According to transition-state theory on optB88-vdW//r2SCAN+rVV10 (no better than guessing on published processes), the initial uptake of bis(ethylcyclopentadienyl)ruthenium after the inhibitor pyridine (100 Pa; a full layer wherever it stays) on bare TiN(100) compared with a-Si3N4 terminated by 4.3 NH2 and 4.3 NH groups per nm² (precursor supplied at 10 Pa) (remark: r2SCAN+rVV10 missed its lab check on sticking probabilities; first steps on ideal surfaces, not a film's selectivity; one patch of a glass that a learned potential made; the slab has a lower form; this approach missed its lab check on selectivity; uptake on Si3N4 is rough; uptake on TiN(100) may be too low) has an orders of magnitude in uptake-rate ratio, TiN(100) over Si3N4, at 150 °C of -74.6, an orders of magnitude in uptake-rate ratio, TiN(100) over Si3N4, at 250 °C of -60.3 and an orders of magnitude in uptake-rate ratio, TiN(100) over Si3N4, at 350 °C of -50.5.